Relaxed structures from a DFT study of P on Ga's site at the Ga core of the 90° Shockley partial in GaAs (F-43m)

They can include metastable forms and reference structures, such as a clean host or a free molecule. Learned potentials proposed many of the starting structures, and made any amorphous part.

The defect in the dipole's cell (As288Ga287P, charge +2), relaxed in r2SCAN:
576
Lattice="19.6274 -19.6999 0.0151 21.968 19.6999 -0.0305 0 0 16.0337" pbc="T T T"
Ga 22.713 -15.987 0.011
As 15.678 -13.529 0.01
As 22.617 -13.534 0.006
Ga 17.998 -12.707 0.012
As 10.982 -10.256 0.024
As 17.968 -10.248 0.01
Ga 20.287 -9.431 0.007
As 20.325 -6.974 0.009
As 27.202 -6.991 -0.001
Ga 22.642 -6.151 0.004
Ga 29.506 -6.202 0.019
Ga 8.607 -6.123 0.022
Ga 15.708 -6.144 0.003
As 15.837 -3.686 0
As 22.765 -3.692 0.004
As 29.563 -3.745 0.013
As 8.516 -3.648 0.022
Ga 3.809 -2.868 0.015
Ga 18.2 -2.869 0.004
Ga 25.086 -2.864 -0.006
As 18.539 -0.425 0.008
Ga 1.114 0.42 0.009
Ga 7.858 0.462 0.045
As 35.445 2.826 0.003
As 21.147 2.872 -0.002
As 14.378 2.987 0.012
Ga 23.479 3.71 -0.005
Ga 37.755 3.713 -0.013
Ga 16.664 3.756 0.004
As 30.602 6.103 0.031
As 16.713 6.185 0.007
As 23.586 6.165 -0.002
Ga 19.011 6.993 -0.002
Ga 25.917 6.977 0.003
Ga 32.939 6.954 0.001
As 12.133 9.405 -0.015
As 19.025 9.437 0.003
As 25.952 9.44 -0.001
Ga 14.431 10.201 0.026
Ga 21.323 10.265 -0.006
Ga 28.278 10.26 0.011
As 21.283 12.72 -0.01
As 28.254 12.731 -0.005
Ga 16.689 13.461 -0.009
Ga 23.585 13.542 -0.012
As 23.475 15.999 -0.024
Ga 18.85 16.797 -0.021
As 3.471 -0.411 0.059
Ga 30.587 3.617 0.086
As 14.405 12.639 0.068
Ga 31.874 -3.018 0.216
Ga 13.927 0.604 0.27
As 32.431 -0.628 0.726
Ga 11.681 0.629 1.278
As 34.726 -0.619 1.74
Ga 12.176 -6.055 1.942
As 12.245 -3.56 1.85
As 28.79 -0.477 1.95
Ga 24.328 0.426 1.935
As 10.975 2.924 1.9
Ga 8.701 7.003 1.939
As 16.981 -16.814 2.01
Ga 19.283 -15.981 2.014
As 19.167 -13.53 2.012
As 26.039 -13.494 1.989
Ga 14.47 -12.743 2.017
Ga 21.469 -12.709 2.011
As 14.466 -10.259 2.012
As 21.437 -10.256 2.008
As 28.309 -10.267 1.981
Ga 30.617 -9.511 2.001
Ga 9.817 -9.396 2.03
Ga 16.801 -9.432 2.017
Ga 23.737 -9.428 2.008
As 30.607 -7.085 2.007
As 16.841 -6.963 2.023
As 23.768 -6.978 2.007
As 9.831 -6.9 2.021
Ga 19.179 -6.152 2.015
Ga 26.074 -6.174 2.001
As 5.028 -3.669 2.024
As 19.307 -3.691 2.022
As 26.167 -3.718 1.999
Ga 35.107 -3.038 2.008
Ga 21.646 -2.858 2.005
Ga 28.471 -2.934 2.013
Ga 14.694 -2.813 1.984
As 21.971 -0.41 1.99
Ga 17.509 0.416 2.038
Ga 39.277 0.434 1.965
As 4.226 2.873 1.998
As 17.724 2.87 2.009
As 24.638 2.873 1.989
Ga 34.155 3.573 2.008
Ga 20.029 3.703 2.006
Ga 27.011 3.669 1.999
Ga 6.463 3.775 1.985
Ga 13.217 3.83 1.975
As 27.09 6.139 2.001
As 34.101 6.074 1.996
As 13.274 6.241 2.004
As 20.131 6.156 2.003
Ga 29.437 6.941 2.041
Ga 15.582 6.988 2.013
Ga 22.44 6.989 2.002
As 15.584 9.42 2.026
As 22.474 9.447 2.001
As 29.464 9.43 2.015
Ga 17.875 10.242 2.009
Ga 24.789 10.271 2.001
As 17.834 12.688 2.007
As 24.764 12.733 1.995
Ga 20.119 13.524 1.996
Ga 27.081 13.566 2.002
As 20.007 15.977 1.982
Ga 22.286 16.817 1.979
As 21.969 19.275 1.975
Ga 32.892 -6.306 2.115
Ga 7.346 -2.798 2.071
As 15.217 -0.405 2.074
Ga 4.654 0.431 2.055
As 31.709 2.771 2.138
As 32.856 -3.875 2.24
As 7.057 -0.339 2.192
Ga 31.034 0.396 2.455
As 11.741 -0.37 3.607
Ga 11.175 -2.758 3.911
As 38.083 -0.428 3.911
Ga 27.645 0.404 3.905
Ga 35.696 0.416 3.878
Ga 9.848 3.814 3.927
As 9.848 6.238 3.936
As 20.434 -16.823 4.016
Ga 22.718 -15.988 4.022
As 15.674 -13.537 4.018
As 22.615 -13.541 4.013
Ga 17.996 -12.714 4.016
Ga 24.901 -12.711 4.01
As 10.981 -10.261 4.028
As 17.969 -10.255 4.016
As 24.864 -10.27 4.008
Ga 27.16 -9.48 3.992
Ga 13.302 -9.385 4.006
Ga 20.288 -9.438 4.014
As 20.326 -6.981 4.015
As 27.16 -7.048 4.002
As 13.322 -6.891 3.986
Ga 29.469 -6.336 4.01
Ga 22.64 -6.153 4.01
Ga 15.681 -6.109 4.024
Ga 8.668 -6.012 4.03
As 29.461 -3.922 4
As 36.24 -3.768 4.031
As 22.759 -3.698 4.007
As 15.778 -3.642 4.037
As 8.696 -3.501 4.033
Ga 3.785 -2.88 4.017
Ga 25.075 -2.877 4.001
Ga 18.162 -2.848 4.023
As 3.452 -0.423 4.005
As 25.344 -0.424 3.977
Ga 1.129 0.424 3.987
Ga 14.042 0.402 4.045
Ga 20.871 0.423 4.027
As 28.15 2.827 4.026
As 14.287 2.871 3.956
As 21.155 2.872 4.007
As 35.417 2.858 3.996
As 7.57 3.001 3.99
Ga 16.586 3.689 4.002
Ga 23.489 3.704 3.998
Ga 37.753 3.703 3.978
As 16.685 6.14 4.013
As 23.597 6.164 4.001
Ga 32.94 6.943 4.009
Ga 12.14 7.022 4.005
Ga 18.986 6.964 4.006
Ga 25.927 6.986 4.002
As 12.132 9.445 4.009
As 19.014 9.414 4.007
As 25.97 9.456 4.001
Ga 14.443 10.196 4.039
Ga 21.312 10.251 4.005
Ga 28.3 10.295 4.01
As 21.274 12.706 3.999
As 28.305 12.782 4
Ga 16.691 13.482 4.019
Ga 23.574 13.531 3.996
As 23.458 15.986 3.984
Ga 18.854 16.819 3.979
As 18.517 -0.406 4.085
Ga 30.571 3.61 4.133
As 30.597 6.097 4.073
As 14.425 12.623 4.079
Ga 31.67 -3.046 4.243
Ga 8.065 0.617 4.292
As 31.154 -0.641 4.772
Ga 10.308 0.613 5.306
As 28.851 -0.626 5.763
As 34.78 -0.481 5.925
Ga 39.255 0.422 5.926
As 10.947 2.927 5.893
As 16.959 -16.823 6.016
Ga 19.268 -15.993 6.02
As 19.159 -13.539 6.022
As 26.042 -13.498 6.023
Ga 14.505 -12.693 6.021
Ga 21.465 -12.719 6.02
As 21.431 -10.265 6.019
As 28.309 -10.255 5.998
As 14.479 -10.221 6.012
Ga 30.611 -9.48 6.028
Ga 9.815 -9.398 6.031
Ga 16.813 -9.419 6.018
Ga 23.732 -9.443 6.013
As 30.606 -7.053 6.038
As 16.851 -6.958 6.016
As 23.756 -6.995 6.015
As 9.827 -6.904 6.029
Ga 26.062 -6.208 6.011
Ga 12.169 -6.051 6.009
Ga 19.186 -6.149 6.017
As 26.129 -3.762 6.012
As 4.998 -3.705 6.013
As 19.313 -3.694 6.016
As 12.223 -3.561 6.004
Ga 28.427 -3.031 5.986
Ga 21.651 -2.862 6.013
Ga 35.081 -2.945 6.017
Ga 7.299 -2.819 6.012
As 21.977 -0.416 6.026
Ga 4.465 0.419 6.047
Ga 24.301 0.438 6.002
As 4.228 2.879 6.009
As 17.693 2.865 6.013
As 24.62 2.882 6.01
Ga 13.235 3.722 5.964
Ga 20.015 3.689 6.007
Ga 26.977 3.697 6.003
Ga 34.236 3.691 6.038
Ga 6.484 3.766 6.012
As 20.124 6.147 6.009
As 13.262 6.166 5.99
As 27.077 6.158 6.014
As 34.154 6.155 6.011
Ga 8.703 7.013 5.953
Ga 15.561 6.963 6.017
Ga 22.437 6.976 6.005
Ga 29.421 6.969 6.049
As 15.578 9.402 6.039
As 22.47 9.433 6.007
As 29.456 9.448 6.023
Ga 17.873 10.222 6.012
Ga 24.785 10.254 6.005
As 17.842 12.667 6.01
As 24.751 12.714 5.999
Ga 20.12 13.529 6.002
Ga 27.065 13.54 5.996
As 20.009 15.987 5.988
Ga 22.29 16.826 5.988
As 21.986 19.286 5.962
Ga 32.901 -6.291 6.092
Ga 14.634 -2.782 6.059
As 6.742 -0.408 6.084
Ga 17.313 0.424 6.077
As 32.869 -3.858 6.173
As 14.906 -0.331 6.204
As 31.91 2.824 6.152
Ga 32.553 0.441 6.459
As 10.197 -0.379 7.622
Ga 10.811 -2.766 7.907
As 25.506 -0.423 7.939
Ga 27.9 0.416 7.898
Ga 35.932 0.391 7.88
Ga 9.86 3.795 7.889
As 20.43 -16.824 8.027
Ga 22.716 -15.991 8.02
As 15.678 -13.528 8.026
As 22.621 -13.537 8.024
Ga 17.998 -12.706 8.027
Ga 24.902 -12.681 8.017
As 10.98 -10.25 8.039
As 17.968 -10.247 8.025
As 24.88 -10.239 8.019
Ga 13.308 -9.401 8.023
Ga 20.287 -9.431 8.022
Ga 27.183 -9.44 8.005
As 20.325 -6.973 8.024
As 27.204 -6.994 8.018
As 13.344 -6.917 8.004
Ga 22.642 -6.151 8.02
Ga 29.507 -6.204 8.036
Ga 8.594 -6.122 8.032
Ga 15.699 -6.135 8.023
As 36.23 -3.795 8.004
As 8.506 -3.661 8.028
As 15.822 -3.677 8.018
As 22.765 -3.692 8.018
As 29.564 -3.747 8.03
Ga 3.809 -2.869 8.027
Ga 18.186 -2.865 8.024
Ga 25.086 -2.865 8.01
As 18.506 -0.42 8.033
As 38.229 -0.437 7.962
Ga 1.108 0.419 8.039
Ga 7.913 0.409 8.045
Ga 20.84 0.424 8.01
As 35.445 2.826 8.02
As 7.63 2.881 7.984
As 21.14 2.87 8.015
As 28.187 2.856 7.983
As 14.353 2.997 8.007
Ga 16.645 3.749 8.018
Ga 23.474 3.708 8.012
Ga 37.754 3.714 8.003
As 30.603 6.105 8.047
As 9.842 6.218 7.95
As 16.711 6.182 8.022
As 23.582 6.162 8.015
Ga 12.142 6.99 7.985
Ga 19.008 6.99 8.015
Ga 25.913 6.974 8.019
Ga 32.939 6.958 8.017
As 12.136 9.415 8.002
As 19.025 9.436 8.02
As 25.948 9.436 8.015
Ga 14.434 10.208 8.042
Ga 21.322 10.263 8.011
Ga 28.273 10.256 8.027
As 21.282 12.719 8.007
As 28.247 12.723 8.01
Ga 16.691 13.464 8.007
Ga 23.584 13.541 8.003
As 23.474 15.998 7.994
Ga 18.851 16.799 7.995
As 3.459 -0.416 8.093
Ga 30.588 3.618 8.102
As 14.407 12.645 8.085
Ga 31.875 -3.018 8.233
Ga 13.898 0.617 8.313
As 32.433 -0.628 8.741
Ga 11.613 0.665 9.294
As 34.727 -0.619 9.757
As 12.221 -3.508 9.895
Ga 24.329 0.426 9.949
As 10.972 2.972 9.88
As 16.98 -16.814 10.027
Ga 19.282 -15.98 10.029
As 19.167 -13.53 10.028
As 26.047 -13.514 10.009
Ga 14.469 -12.743 10.032
Ga 21.469 -12.709 10.022
As 14.466 -10.258 10.025
As 21.438 -10.256 10.023
As 28.308 -10.264 10.007
Ga 30.617 -9.511 10.018
Ga 9.818 -9.394 10.046
Ga 16.801 -9.432 10.031
Ga 23.738 -9.429 10.022
As 30.607 -7.085 10.026
As 16.842 -6.963 10.036
As 23.77 -6.979 10.022
As 9.829 -6.895 10.032
Ga 19.18 -6.153 10.03
Ga 26.075 -6.176 10.017
Ga 12.168 -6.023 9.981
As 5.025 -3.671 10.04
As 19.309 -3.692 10.033
As 26.168 -3.72 10.015
Ga 35.107 -3.038 10.025
Ga 21.647 -2.858 10.019
Ga 28.472 -2.935 10.029
Ga 14.684 -2.817 10.01
As 28.792 -0.477 9.965
As 21.97 -0.41 10.001
Ga 39.27 0.433 9.986
As 4.233 2.872 10.015
As 17.718 2.867 10.023
As 24.638 2.873 10.004
Ga 34.155 3.573 10.025
Ga 6.482 3.747 9.951
Ga 20.026 3.7 10.022
Ga 27.012 3.669 10.014
Ga 13.22 3.848 9.973
As 27.09 6.139 10.017
As 34.101 6.075 10.011
As 20.128 6.154 10.021
As 13.277 6.255 10.013
Ga 8.7 7.008 9.954
Ga 15.586 6.993 10.024
Ga 22.438 6.987 10.02
As 15.585 9.424 10.042
As 22.473 9.445 10.018
As 29.464 9.431 10.031
Ga 17.876 10.243 10.024
Ga 24.788 10.269 10.017
As 17.834 12.688 10.024
As 24.762 12.732 10.012
Ga 20.119 13.523 10.013
Ga 27.079 13.563 10.015
As 20.006 15.976 10
Ga 22.285 16.815 9.995
As 21.959 19.272 9.998
Ga 32.892 -6.305 10.132
Ga 7.345 -2.811 10.069
As 15.172 -0.404 10.12
Ga 4.647 0.431 10.083
Ga 17.483 0.414 10.074
Ga 29.438 6.941 10.057
As 7.068 -0.347 10.204
As 31.709 2.771 10.155
As 32.856 -3.875 10.258
Ga 31.036 0.395 10.471
As 11.663 -0.306 11.756
As 38.077 -0.43 11.929
Ga 27.647 0.404 11.919
Ga 35.691 0.415 11.895
Ga 9.855 3.82 11.879
As 20.436 -16.821 12.031
Ga 22.72 -15.982 12.03
As 15.674 -13.54 12.031
As 22.612 -13.537 12.028
Ga 17.996 -12.715 12.03
Ga 24.898 -12.711 12.016
As 10.982 -10.263 12.043
As 17.97 -10.257 12.03
As 24.863 -10.27 12.023
Ga 27.159 -9.478 12.013
Ga 13.304 -9.392 12.021
Ga 20.289 -9.439 12.028
As 20.329 -6.982 12.028
As 27.159 -7.047 12.022
As 13.328 -6.897 11.999
Ga 29.468 -6.336 12.028
Ga 22.642 -6.153 12.024
Ga 15.688 -6.118 12.041
Ga 8.667 -6.04 12.046
As 29.461 -3.922 12.018
As 36.238 -3.771 12.049
As 15.79 -3.651 12.048
As 22.762 -3.698 12.021
As 8.671 -3.524 12.048
Ga 3.784 -2.884 12.032
Ga 18.174 -2.853 12.037
Ga 25.077 -2.877 12.015
Ga 11.115 -2.768 11.968
As 3.443 -0.427 12.024
As 25.347 -0.423 11.99
Ga 1.12 0.426 12.006
Ga 20.88 0.423 12.04
As 28.15 2.827 12.042
As 14.295 2.885 11.958
As 21.158 2.872 12.021
As 35.416 2.857 12.012
As 7.582 3.027 12.016
Ga 16.605 3.693 12.021
Ga 23.492 3.704 12.013
Ga 37.752 3.702 11.993
As 16.683 6.142 12.028
As 9.851 6.238 11.962
As 23.597 6.164 12.017
Ga 32.94 6.941 12.025
Ga 12.145 7.019 12.017
Ga 18.987 6.965 12.025
Ga 25.928 6.985 12.018
As 12.131 9.441 12.029
As 19.013 9.414 12.024
As 25.969 9.455 12.017
Ga 21.312 10.251 12.023
Ga 28.299 10.29 12.027
As 21.273 12.706 12.017
As 28.3 12.777 12.016
Ga 16.69 13.479 12.036
Ga 23.574 13.53 12.013
As 23.457 15.985 12.002
Ga 18.852 16.817 11.996
As 18.529 -0.41 12.098
Ga 14.043 0.436 12.11
Ga 30.571 3.61 12.15
As 30.597 6.097 12.09
Ga 14.442 10.192 12.055
As 14.423 12.619 12.097
Ga 31.67 -3.046 12.261
Ga 7.964 0.66 12.318
As 31.153 -0.642 12.789
P 10.308 0.671 13.424
As 28.85 -0.625 13.779
As 34.777 -0.482 13.943
Ga 39.248 0.422 13.943
As 10.92 2.907 13.888
As 16.958 -16.823 14.031
Ga 19.268 -15.992 14.035
As 19.157 -13.538 14.038
As 26.036 -13.483 14.037
Ga 14.507 -12.701 14.035
Ga 21.461 -12.717 14.036
As 21.429 -10.264 14.035
As 28.31 -10.259 14.018
As 14.484 -10.232 14.023
Ga 30.611 -9.482 14.047
Ga 9.818 -9.407 14.05
Ga 16.817 -9.426 14.033
Ga 23.729 -9.44 14.027
As 16.858 -6.966 14.03
As 23.755 -6.993 14.031
As 9.83 -6.911 14.049
Ga 19.192 -6.153 14.032
Ga 26.06 -6.204 14.028
Ga 12.178 -6.082 14.024
As 26.128 -3.759 14.029
As 4.995 -3.705 14.032
As 19.322 -3.698 14.03
As 12.253 -3.584 13.998
Ga 28.427 -3.029 14.003
Ga 7.305 -2.854 14.032
Ga 21.658 -2.864 14.028
Ga 35.08 -2.946 14.035
As 21.989 -0.417 14.037
Ga 4.466 0.434 14.043
Ga 24.309 0.438 14.015
As 4.226 2.889 14.022
As 17.705 2.866 14.031
As 24.623 2.883 14.026
Ga 13.296 3.684 13.998
Ga 20.026 3.692 14.023
Ga 26.979 3.698 14.019
Ga 6.473 3.79 14.043
As 13.236 6.135 14.011
As 20.127 6.149 14.027
As 27.078 6.159 14.031
As 34.154 6.152 14.028
Ga 15.552 6.942 14.036
Ga 8.701 7.009 13.979
Ga 22.441 6.978 14.022
As 22.472 9.435 14.024
As 29.457 9.447 14.04
Ga 17.867 10.212 14.029
Ga 24.787 10.255 14.022
As 17.838 12.659 14.027
As 24.753 12.715 14.016
Ga 20.116 13.525 14.019
Ga 27.068 13.537 14.016
As 20.006 15.984 14.005
Ga 22.287 16.824 14.005
As 21.978 19.284 13.977
As 30.604 -7.055 14.056
Ga 32.9 -6.293 14.11
Ga 14.668 -2.789 14.071
As 6.766 -0.425 14.111
Ga 17.348 0.424 14.093
Ga 34.234 3.689 14.054
Ga 29.422 6.968 14.067
As 15.568 9.386 14.056
As 32.868 -3.86 14.19
As 14.946 -0.338 14.222
As 31.909 2.823 14.169
Ga 32.551 0.441 14.477
As 10.165 -0.36 15.593
Ga 10.851 -2.839 15.885
Ga 27.9 0.417 15.915
Ga 35.93 0.39 15.897
As 20.429 -16.823 16.04
Ga 24.893 -12.669 16.037
As 24.876 -10.23 16.033
Ga 13.314 -9.422 16.034
Ga 27.181 -9.436 16.022
As 13.358 -6.945 16.012
As 36.229 -3.798 16.021
As 25.506 -0.422 15.958
As 38.227 -0.438 15.98
Ga 20.862 0.424 16.021
As 7.592 2.911 16.021
As 28.186 2.856 16.001
Ga 9.841 3.755 15.981
As 9.846 6.188 15.961
Ga 12.141 6.978 16.016
